Computed values

L12 TiPt<sub>3</sub> (space group Pm-3m), Fe substitutional on Ti (Fe<sub>Ti</sub>), 1 out of 8; r²SCAN; lattice constant a 3.916 Å; avg. dopant–NN distance (12 neighbors) 2.779 Å; volume change per atom -0.369 %
PH4I (space group P4/nmm), Sn substituting for P, 1 in 8; SCAN+rVV10 (remark: doubtful: it includes the strain energy of another functional's geometry); substitution energy 3.49 eV
BaLa<sub>2</sub>Se<sub>3</sub> (space group P-3m1), (10-10) face, thickness t = 3.8 Å; PBEsol; γ<sub>surf</sub> 1.06 J m-2
Ca<sub>3</sub>Bi<sub>2</sub>Sb (space group P6<sub>3</sub>/mcm); MACE-MPA-0 (machine-learned potential); G<sub>H</sub> 20.23 GPa; VRH Young's modulus 51.25 GPa; elastic stiffness coefficient c<sub>11</sub> 59.42 GPa; elastic stiffness coefficient c<sub>12</sub> 26.49 GPa; elastic stiffness coefficient c<sub>13</sub> 11.32 GPa; elastic stiffness coefficient c<sub>33</sub> 120.2 GPa
BiTaO<sub>4</sub> (space group Pnc2), Sb substitutional on Bi (Sb<sub>Bi</sub>), 1 out of 4; MACE-MPA-0 (machine-learned potential); substitution energy 0.33 eV
Ag<sub>2</sub>HgSnSe<sub>2</sub>Te<sub>2</sub> (space group C2), Pb substitutional on Ag (Pb<sub>Ag</sub>), 1 out of 8; PET-OMat-S (machine-learned potential); substitution energy -0.06 eV
MgInAl (space group P4/nmm), (100) face, thickness t = 10.8 Å; HSE12s; work function φ 3.91 eV
Pt3In2 (space group P63/mmc), Sn substituting for In (site 1 of 3), 1 in 16; vdW-DF-C09; electronic DOS in a window of about ±0.4 eV centered on the Fermi energy 0.228 states/eV per atom
Nb<sub>2</sub>WS<sub>4</sub>Se<sub>2</sub> (space group Cm), two-dimensional (2D) nanosheet, 2L; LDA (remark: doubtful); work function φ 6.16 eV
Ni2SnAs (space group Pmmn), (001) surface, 19.5 Å film; PBEsol; work function φ 4.43 eV
Sr<sub>4</sub>Ca<sub>3</sub>Au<sub>2</sub> (space group C2/m), (010) face, thickness t = 8.3 Å; PBEsol; electronic DOS in a window of about ±0.2 eV centered on the Fermi energy 0.933 states/eV per atom
BaMnIrAs<sub>2</sub> (space group I-4m2), (100) face, thickness t = 7.9 Å; PBEsol (remark: not the ground state); γ<sub>surf</sub> 0.99 J m-2
Pt4SSe4Te3 (space group Pm), sheet, 2 layers; r2SCAN+D3(BJ); electronic DOS in a window of about ±0.2 eV centered on the Fermi energy 0.231 states/eV per atom
Ti<sub>3</sub>Sb (space group I4/mmm), neutral vacant Ti site (Va<sub>Ti</sub>) (site 2 of 2), 36 atoms per supercell; r²SCAN; average outward displacement of the defect's nearest neighbors -0.004 Å; displacement d<sub>max</sub> of the most displaced host atom 0.053 Å
ZnSe; MGGAC; calculated largest gap near E<sub>F</sub> 2.712 eV; calculated energy separation between the highest filled and lowest empty states 2.712 eV; vs measured: band gap = 2.67 eV (zincblende)
TaGe (space group P2<sub>1</sub>3), Si substitutional on Ge (Si<sub>Ge</sub>), 1 out of 16; r²SCAN; substitution energy -0.26 eV
TiNbSi (space group P31m), W substitutional on Ti (W<sub>Ti</sub>), 1 out of 9; rev-vdW-DF2; electronic DOS in a window of about ±0.4 eV centered on the Fermi energy 0.803 states/eV per atom
InGa<sub>2</sub>Se<sub>3</sub> (space group C2/m); HSE06+D3; calculated bandgap energy 1.91 eV
ZrMoO<sub>5</sub> (space group C2/c); HSE06 (remark: doubtful: it relaxed to a cell whose proportions differ from the given one's by over 8%); calculated bandgap energy 3.64 eV
HgZn<sub>2</sub>SSe<sub>2</sub> (space group Cm), (010) face, thickness t = 8.0 Å; SCAN+rVV10; electron affinity (EA) 4.24 eV
CoAuIn (space group P3m1), (11-20) face, thickness t = 6.7 Å; HSEsol; electronic DOS in a window of about ±0.2 eV centered on the Fermi energy 0.277 states/eV per atom; spin polarisation near the Fermi level -5.44 %; largest single-site spin moment (m<sub>max</sub>) 1.994 μ_B
LaScGa<sub>2</sub> (space group P4/mmm), neutral vacant La site (Va<sub>La</sub>), 32 atoms per supercell; r²SCAN; electronic DOS in a window of about ±0.4 eV centered on the Fermi energy 0.595 states/eV per atom
In<sub>6</sub>Al<sub>2</sub>P<sub>5</sub>Sb<sub>3</sub> (space group Pm), neutral vacant In site (Va<sub>In</sub>) (site 6 of 6), 32 atoms per supercell; r²SCAN; average outward displacement of the defect's nearest neighbors -0.050 Å; displacement d<sub>max</sub> of the most displaced host atom 0.217 Å
Ag<sub>5</sub>Cu<sub>4</sub> (space group R3), Li substitutional on Ag (Li<sub>Ag</sub>) (site 1 of 3), 1 out of 20; r2SCAN+SOC (remark: doubtful: it includes the strain energy of another functional's geometry); substitution energy -0.44 eV
Fe<sub>4</sub>PtPd<sub>2</sub>Ni<sub>3</sub> (space group P4mm), (110) face, thickness t = 7.4 Å; r²SCAN; γ<sub>surf</sub> 2.05 J m-2
Pd2Se3 (space group R-3c), (0001) surface, 5.5 Å film; PBEsol; electronic DOS in a window of about ±0.4 eV centered on the Fermi energy 0.934 states/eV per atom
VAlO<sub>3</sub> (space group P2<sub>1</sub>/m), (001) face, thickness t = 14.0 Å; PBEsol (remark: not the ground state); largest single-site spin moment (m<sub>max</sub>) 1.650 μ_B
Ga8Al4As2BiSb9 (space group Pm), close pair; PET-OMat-S (machine-learned potential); binding energy E<sub>b</sub> of the defect pair (negative for attraction) 0.004 eV
WRhPtNi (space group I-4m2), Zn substituting for Pt, 1 in 8; PBEsol; electronic DOS in a window of about ±0.4 eV centered on the Fermi energy 0.700 states/eV per atom
orthorhombic CuGeO3 (space group Pmma), sheet, 1 layer; rVV10 (remark: not the ground state); avg. NN distance r<sub>NN</sub> 1.826 Å; vertical height h between the lowest and highest atoms 6.443 Å; lattice constant a 2.974 Å; lattice parameter b 7.701 Å
Ba5Ag (space group P4/mmm), (110) surface, 11.7 Å film; HSE06; work function φ 2.30 eV
Pd<sub>3</sub>Bi<sub>2</sub>S<sub>2</sub> (space group I2<sub>1</sub>3), Sn substitutional on Bi (Sn<sub>Bi</sub>), 1 out of 8; MACE-MPA-0 (machine-learned potential); substitution energy -0.30 eV